Computed values

| Formula | Space group | Functional | ΔEf [eV/atom] |
|---|---|---|---|
| K3B6O10Br | R3m | HSE | -2.46 |